Calculated properties

Formula, Space group, Case, Theory, Remark, Result
Na2O, Fm-3m, +3% shear strain between [001] and [110], r2SCAN+D3(BJ), -, energy difference ΔE with respect to the unstrained lattice 1.059 meV per atom; τ 0.938 GPa
InAlAsP, P3m1, -, SCAN, doubtful: it includes the strain energy of another functional's geometry, heat of formation -0.44 eV atom⁻¹